Crystal	Space group	Functional	Result
Zr<sub>2</sub>V<sub>2</sub>Co<sub>15</sub>	R-3m, no. 166	r2SCAN+SOC	V orbital moment for magnetization along the c axis -0.020 Bohr magnetons; m<sub>orb</sub>(Zr) for M ∥ a -0.023 Bohr magnetons; m<sub>orb</sub>(V) for M ∥ a -0.019 Bohr magnetons
NiAu<sub>3</sub>	I4/mmm, no. 139	r2SCAN+SOC	orbital magnetic moment of nickel with spins along [110] 0.084 Bohr magnetons
Ca2YNi9	R-3m	r2SCAN+SOC	Y orbital moment for magnetization along the c axis -0.004 Bohr magnetons
Ta<sub>3</sub>MnRu<sub>4</sub>	Pmmm, no. 47	r2SCAN+SOC	Mn orbital moment for magnetization along the b axis 0.017 Bohr magnetons; Mn orbital moment for magnetization along the c axis 0.018 Bohr magnetons
VRh<sub>2</sub>Zn	Fm-3m, no. 225	r2SCAN+SOC	V orbital moment for magnetization along the c axis -0.004 Bohr magnetons; Rh orbital moment for magnetization along the c axis -0.006 Bohr magnetons; m<sub>orb</sub>(V) for M ∥ a 0.004 Bohr magnetons
ZrFe<sub>2</sub>SiP	I4mm, no. 107	r2SCAN+SOC	Fe orbital moment for magnetization along the c axis 0.022 Bohr magnetons; m<sub>orb</sub>(Fe) for M ∥ a 0.026 Bohr magnetons
K<sub>2</sub>TcBrCl<sub>5</sub>	I4mm, no. 107	r2SCAN+SOC	Tc orbital moment for magnetization along the c axis -0.023 Bohr magnetons; Br orbital moment for magnetization along the c axis 0.005 Bohr magnetons; m<sub>orb</sub>(Tc) for M ∥ a -0.005 Bohr magnetons; m<sub>orb</sub>(Br) for M ∥ a 0.004 Bohr magnetons
Co<sub>4</sub>Ni<sub>4</sub>Rh	I4/mmm, no. 139	r2SCAN+SOC	Rh orbital moment for magnetization along the c axis 0.060 Bohr magnetons; m<sub>orb</sub>(Rh) for M ∥ a 0.067 Bohr magnetons
NiIr2Pt	I-4m2	r2SCAN+SOC	Ni orbital moment for magnetization along the c axis 0.007 Bohr magnetons; Pt orbital moment for magnetization along the c axis 0.018 Bohr magnetons; orbital magnetic moment of nickel with spins along [110] -0.003 Bohr magnetons; orbital magnetic moment of platinum with spins along [110] 0.018 Bohr magnetons
Y<sub>6</sub>CrTe<sub>2</sub>	P-62m, no. 189	r2SCAN+SOC	Cr orbital moment for magnetization along the c axis -0.020 Bohr magnetons
HfCrAl	Imma, no. 74	r2SCAN+SOC	chromium orbital moment m<sub>orb</sub> for the [0 1 0.02] spin direction -0.054 Bohr magnetons; chromium orbital moment m<sub>orb</sub> for the [0 −0.03 1] spin direction -0.054 Bohr magnetons
RbMnH<sub>3</sub>	P6<sub>3</sub>/mmc, no. 194	r2SCAN+SOC	Mn orbital moment for magnetization along the c axis 0.009 Bohr magnetons; Mn orbital moment for magnetization along the b axis 0.004 Bohr magnetons
NaCrHfS4	P2/m	r2SCAN+SOC	chromium orbital moment m<sub>orb</sub> for the [1 0 −0.84] spin direction -0.015 Bohr magnetons; Cr orbital moment for magnetization along the b axis -0.015 Bohr magnetons
Sc<sub>3</sub>Mn<sub>2</sub>Co<sub>7</sub>	R-3m, no. 166	r2SCAN+SOC	Mn orbital moment for magnetization along the c axis 0.005 Bohr magnetons; m<sub>orb</sub>(Mn) for M ∥ a 0.017 Bohr magnetons
TaCr<sub>3</sub>Al<sub>2</sub>C<sub>2</sub>	P3m1, no. 156	r2SCAN+SOC	tantalum orbital moment m<sub>orb</sub> for the [0.50 1 0.03] spin direction -0.020 Bohr magnetons; orbital magnetic moment of tantalum with spins along [1 2 −3] 0.001 Bohr magnetons
MnFe<sub>6</sub>Ge<sub>6</sub>	P6/mmm, no. 191	r2SCAN+SOC	Mn orbital moment for magnetization along the c axis 0.022 Bohr magnetons; Fe orbital moment for magnetization along the c axis 0.056 Bohr magnetons; m<sub>orb</sub>(Mn) for M ∥ a 0.022 Bohr magnetons; m<sub>orb</sub>(Fe) for M ∥ a 0.050 Bohr magnetons
Sr2MnWO6	C2/m	r2SCAN+SOC	manganese orbital moment m<sub>orb</sub> for the [1 0.25 0.30] spin direction 0.008 Bohr magnetons; manganese orbital moment m<sub>orb</sub> for the [0.26 0.06 1] spin direction 0.008 Bohr magnetons
Cr<sub>2</sub>Ni<sub>3</sub>Rh<sub>3</sub>	Pmmm, no. 47	r2SCAN+SOC	Cr orbital moment for magnetization along the c axis -0.004 Bohr magnetons; Cr orbital moment for magnetization along the b axis 0.003 Bohr magnetons
Ni5Ru	Cmmm	r2SCAN+SOC	m<sub>orb</sub>(Ru) for M ∥ a 0.062 Bohr magnetons; Ru orbital moment for magnetization along the b axis 0.071 Bohr magnetons
Na3Cr2H9	P-3m1	r2SCAN+SOC	Cr orbital moment for magnetization along the c axis -0.012 Bohr magnetons; m<sub>orb</sub>(Cr) for M ∥ a -0.012 Bohr magnetons
AgFeF<sub>4</sub>	Pmna, no. 53	r2SCAN+SOC	Fe orbital moment for magnetization along the b axis 0.012 Bohr magnetons; Fe orbital moment for magnetization along the c axis 0.012 Bohr magnetons
CrFeNi	I4mm, no. 107	r2SCAN+SOC	Cr orbital moment for magnetization along the c axis -0.015 Bohr magnetons; Fe orbital moment for magnetization along the c axis 0.048 Bohr magnetons; Ni orbital moment for magnetization along the c axis 0.040 Bohr magnetons; m<sub>orb</sub>(Cr) for M ∥ a -0.010 Bohr magnetons; m<sub>orb</sub>(Fe) for M ∥ a 0.042 Bohr magnetons
VNi<sub>6</sub>Rh	Amm2, no. 38	r2SCAN+SOC	Rh orbital moment for magnetization along the b axis 0.029 Bohr magnetons; V orbital moment for magnetization along the c axis -0.008 Bohr magnetons; Rh orbital moment for magnetization along the c axis 0.026 Bohr magnetons
Hf2VNi	P4/mmm	r2SCAN+SOC	Ni orbital moment for magnetization along the c axis -0.005 Bohr magnetons